First-principles data

We ran TASK on r2SCAN geometries on SiGe (F-43m) with S replacing 3.12% of the Si atoms (7.3×10²⁰ cm⁻³) (ordered alloy host, periodically repeated neutral impurities of -43m point symmetry, r2SCAN lattice of the dopant-free host, spin-orbit coupling not included) (remark: not checked against measurements; another form is close in energy, and other methods may prefer it; its carriers are neither clearly free nor bound) and found that its computed centre of gravity of the impurity band in the band gap above the top of the valence band is 0.95 eV, its computed lower edge of the impurity band (IB) in the bandgap relative to EV is 0.48 eV, its computed in-gap impurity band top (VBM = 0) is 1.12 eV, its occupancy of the in-gap impurity band is 96 %, its percentage sulfur character of the dopant-induced band in the gap is 13 % and its degree of localisation of the in-gap impurity band on the atoms neighbouring S is 44 %.

We ran LAK on r2SCAN geometries on Si₃Ge (space group P-4m2) in which Tl replaces 1.04% of the Si atoms (3.8×10²⁰ cm⁻³) (ordered alloy host, neutral periodic dopants, site surrounded by 2 Si and 2 Ge, undoped r2SCAN lattice kept, Wyckoff site symmetry mm2, no SOC) (remark: not checked against measurements; another form is close in energy, and other methods may prefer it; its carriers are neither clearly free nor bound; the valence band edge is ill-defined) and found that its computed centre of gravity of the impurity band in the band gap above the top of the valence band is 0.07 eV, its computed lower edge of the impurity band (IB) in the bandgap relative to EV is -0.03 eV, its computed in-gap impurity band top (VBM = 0) is 0.25 eV, its occupancy of the in-gap impurity band is 62 %, its percentage thallium character of the dopant-induced band in the gap is 11 % and its degree of localisation of the in-gap impurity band on the atoms neighbouring Tl is 22 %.

We ran HSE06 on r2SCAN geometries on hexagonal SiC (4H, P6₃mc) with 1.3×10²¹ S atoms/cm³ occupying 2.78% of the C positions (ordered neutral dopants, h site next to 4 Si, undoped-host r2SCAN lattice, site symmetry Cs, no SOC) (remark: not checked against measurements; another form is close in energy, and other methods may prefer it) and found that its computed centre of gravity of the impurity band in the band gap above the top of the valence band is 2.23 eV, its computed lower edge of the impurity band (IB) in the bandgap relative to EV is 2.00 eV, its computed in-gap impurity band top (VBM = 0) is 2.43 eV, its occupancy of the in-gap impurity band is 100 %, its percentage sulfur character of the dopant-induced band in the gap is 3 % and its degree of localisation of the in-gap impurity band on the atoms neighbouring S is 25 %.

We ran LAK on r2SCAN geometries on ZnO (P63mc) with Pb on 2.78% of the Zn sites (1.2×10²¹ cm⁻³) (periodic array of neutral dopants, at the undoped r2SCAN lattice, no spin-orbit coupling) (remark: not checked against measurements) and found that its computed centre of gravity of the impurity band in the band gap above the top of the valence band is 0.56 eV, its computed lower edge of the impurity band (IB) in the bandgap relative to EV is 0.28 eV, its computed in-gap impurity band top (VBM = 0) is 0.61 eV, its occupancy of the in-gap impurity band is 100 %, its percentage lead character of the dopant-induced band in the gap is 22 % and its degree of localisation of the in-gap impurity band on the atoms neighbouring Pb is 55 %.

When GaSb (F-43m) with C on 1.56% of the Ga sites (2.7×10²⁰ cm⁻³) (periodic array of neutral dopants, at the undoped r2SCAN+rVV10 lattice, no spin-orbit coupling) is calculated with r2SCAN (remark: not checked against measurements), the computed centre of gravity of the impurity band in the band gap above the top of the valence band is 0.39 eV, the computed lower edge of the impurity band (IB) in the bandgap relative to EV is 0.00 eV, the computed in-gap impurity band top (VBM = 0) is 0.52 eV, the occupancy of the in-gap impurity band is 50 %, the percentage carbon character of the dopant-induced band in the gap is 12 % and the degree of localisation of the in-gap impurity band on the atoms neighbouring C is 35 %.